Calculated properties

crystal  theory  molar entropy of the transition structure for elementary step 1 of 2 on the singlet PES relative to the separated reactants (298 K, 1 bar) [J/(mol K)]  ZPE correction to the TS enthalpy relative to the isolated reactants (singlet surface, step 1 of 2) [kJ mol⁻¹]
gas-phase ligand-exchange reaction HfI4 + TiCl4 → HfClI3 + TiCl3I  ωB97X-D3(BJ)  -157.2  1.0